DFT results

We ran PBEsol on r2SCAN geometries on La on Cu's site in amorphous Cu50Ta50 (mean over sites) (remark: the same calculation in r2SCAN missed its lab check; a learned potential made the glass; some hops differ from the host atom's; only 1 site gave a value; sites were chosen for an easy hop of the host's atom) and found that its vacancy-hop activation energy relative to Cu self-diffusion (migration barrier difference minus binding energy) is -0.77 eV.